- monoclinic ZrO₂, S at the O position, O site in a shell of 3 Zr, mean radius 2.09 Å, charge states +2 and +1 with net moments of 0 μB and 1 μB respectively: r²SCAN (remark: it has rearranged away from the named sites; one charge is never the lowest (negative U); such energies were too low in their lab check) vertical emission energy if radiative (electron capture at charge +2) 0.38 eV
- CH₂OH/Mo(110) adsorption system: RPBE//rev-vdW-DF2 (remark: the same calculation in rev-vdW-DF2 missed its lab check) formation energy (against CH4(g), H2O(g) and H2(g)) 1.33 eV
- gas-phase dissociation InMe(NMe2)2 → In(NMe2)2 + CH3: PBE0-D3(BJ)//ωB97X-D3(BJ) (remark: not checked against measurements) bond dissociation energy at 0 K 2.53 eV
- the 180° domain wall on (100) in tetragonal PbTi0.833Zr0.167O3, one random arrangement of 180 sites: r2SCAN+rVV10 (remark: not checked against measurements; the walls aren't all flat) wall energy 178 mJ/m², mean barrier for the wall to move one step, held flat 78 mJ/m²
- bare W(110), MoOCl4 adsorbed on a full inhibitor layer of acetylacetone (enol) (bound by Hacac → C5H7O2* + ½ H2; 2.7 per nm²), 1.48 nm² cell, gas at 10 Pa: transition-state theory on optB88-vdW//r2SCAN+rVV10 (remark: not checked against measurements; each molecule is taken to wait as the bound ion; the adsorbed precursor is ionized, so this holds only at about one per cell; with estimated vibrations) log10 of the equilibrium fractional coverage by the intact molecule, ignoring reactions (400 °C) -1.0
- individual Ni atom on the (0001) surface of Ti: PBEsol (remark: the program warned about an electronic state) distance to the nearest Ti atom (at the easiest hop's saddle) 2.31 Å, height above the clean surface's outermost atom (at the easiest hop's saddle) 1.64 Å, magnitude of its Hirshfeld spin moment (at the easiest hop's saddle) 0.01 μB
- free-standing (111) slab of polar orthorhombic (Pca21) HfO₂ with 5 cation layers, c-axis polarization, per 45 Å² cell: 1 extra F⁻ on the positive side, 1 F in place of O on the negative side: r2SCAN+rVV10 (remark: not checked against measurements) surface energy (mean of both faces, relative to the crystal and free HF and H2O at 0 K) 1.12 J/m2, energy relative to the bulk monoclinic (P21/c) phase and free HF and H2O at 0 K 358.9 meV per cation, energy of the crystal that it was cut from relative to the bulk monoclinic (P21/c) phase 44.8 meV per cation, energy change from the bare film (per pair of charges put on the faces, taking up HF and giving off H2O, negative if favorable) -3.603 eV, vacuum level at the polarization's positive face minus that at its negative face 0.65 eV, change in ionisation energy from the bare film (from the bulk band edge, mean of both faces) 0.21 eV
- atomic H adsorbed on Si-terminated tetragonal MoSi2(112) precovered with 7.3 N per nm², 1.24 nm² cell: RPBE//rev-vdW-DF2 (remark: the same calculation in rev-vdW-DF2 missed its lab check on clean surfaces; the surface itself rearranges; the layer has a lower arrangement that the search missed; may include a further rebuilding of the surface) formation energy (against H2(g)) -0.46 eV, change in adsorption energy from the clean surface (positive if weaker) 0.02 eV
- Rh(110) with one Rh atom 5.2 Å below the surface replaced by C, C moves off-site on relaxation: r2SCAN+rVV10 on rescaled rev-vdW-DF2 geometries (remark: the same calculation in rev-vdW-DF2 missed its lab check on pure metals) substitution energy (C taken from gaseous CH4 minus 2 H2, Rh returned to solid Rh) 3.52 eV
- clean Ru(0001) surface versus an a-SiO₂ surface with 4.1 OH groups per nm², initial uptake of RuO4 after the inhibitor butanal (100 Pa; a full layer wherever it stays), at 10 Pa precursor: transition-state theory on rev-vdW-DF2//r2SCAN+rVV10 (no better than guessing on published processes) (remark: this method missed its lab check on sticking probabilities; first steps on ideal surfaces, not a film's selectivity; one patch of a glass that a learned potential made; the limits are for a further step that takes 1 s or no time; the slab has a lower form; this approach missed its lab check on selectivity) lower limit of log10 of the uptake rate on Ru(0001) over that on SiO2 (150 °C) 11.3, lower limit of log10 of the uptake rate on Ru(0001) over that on SiO2 (250 °C) 9.2, lower limit of log10 of the uptake rate on Ru(0001) over that on SiO2 (350 °C) 7.5, upper limit of log10 of the uptake rate on Ru(0001) over that on SiO2 (150 °C) 23.8, upper limit of log10 of the uptake rate on Ru(0001) over that on SiO2 (250 °C) 21.6, upper limit of log10 of the uptake rate on Ru(0001) over that on SiO2 (350 °C) 19.8
- the reaction Cu(hfac)2(g) + 2 [Al(N(CH3)2)3]2(g) + 4 H2(g) → CuAl2(s) + 2 Al(N(CH3)2)2(hfac)(g) + 8 HN(CH3)2(g), hfac: hexafluoroacetylacetonate: ωB97M-V with measured sublimation enthalpies and rev-vdW-DF2's formation energy of the solid (remark: this method missed its lab check) reaction enthalpy at 298 K 1.89 eV
- aqueous cleavage of the Si-N bond of Si(OH)3-NHSiH3 (a cluster model of silicon nitride) by H2O2 (keeping its O-O bond), 3 extra explicit H2O, [etchant] = 1 M, associative pathway: LC-ωPBE-D3(BJ)/SMD//B3LYP-D4 (remark: this method missed its lab check) Gibbs energy of the reactant complex relative to the separated reactants (25 °C) 20.4 kJ/mol, Gibbs energy of the first intermediate relative to the separated reactants (adduct, 25 °C) 89.3 kJ/mol, Gibbs energy of the second intermediate relative to the separated reactants (adduct, 25 °C) 26.0 kJ/mol, Gibbs energy of the third transition state relative to the separated reactants (Si-N breaks, 25 °C) 44.3 kJ/mol, Gibbs energy of the product complex relative to the separated reactants (25 °C) 6.5 kJ/mol